First-principles data

At the rVV10 level, triclinic AsF$_{4}$ [P1] shows a lowest optical phonon at the zone centre (negative if imaginary) of 56.83 cm⁻¹.

According to r²SCAN, tetragonal Ag$_{2}$HgGeSe$_{4}$ [I-42m] has an energy of formation of -0.25 eV/atom.